{"formula": "O-vacancy defect near the interface of an amorphous HfO2 film on amorphous InGaZn4O7", "case": "a-HfO2 side of interface 1, d = 5.4 Å", "xc": "HISS", "remark": "one site in one model; shallow levels aren't counted; the defect moves or rebonds away from this site; a lower structure may be missing", "lowest-formation-energy charge state across the whole amorphous InGaZn4O7 band gap [e]": 2}